DFT results

Formula & Space group & Case & Theory & Result \\
\hline
Ta2WMoAs4 & Amm2 & - & PET-OMat-S (machine-learned potential) & mean atomic volume 17.0 A^3/atom \\
half-Heusler DyPtBi & - & - & MS0 & magnetic moment 1.62 μB per atom \\
Al$_{7}$PSb$_{6}$ & #119 & - & DFT (LDA) & m$_{e}$* 0.22 m_0 \\
Sc$_{2}$SeO & #166 & - & DFT (LDA) & average DOS within approximately ±0.4 eV of the Fermi level 0.350 states/eV per atom \\
AlInSbBi & #25 & - & DFT-HSE06 & theoretical bandgap energy 0.16 eV \\
HfZr$_{3}$O$_{8}$ & #1 & - & DFT-r2SCAN & ΔE$_{f}$ -3.74 eV/atom \\
AgSbS & #31 & - & DFT-r2SCAN & K$_{0}$ 55 GPa \\
SrCaO2 & I41/amd & +1.5% uniaxial strain along [110] & DFT-r2SCAN & lowest zone-center optical phonon frequency (negative if imaginary) 139.1 cm^-1; average ε$_{∞}$ 3.522; mean long-wavelength refractive index 1.877 \\